Cs2NaLi3F6 (C2)
functional: RPA@r2SCAN
remark: doubtful: the cell and its end members may not have kept one structure
mixing enthalpy with respect to Immm CsNa$_{2}$F$_{3}$ and Immm CsLi$_{2}$F$_{3}$: 9.746 meV per atom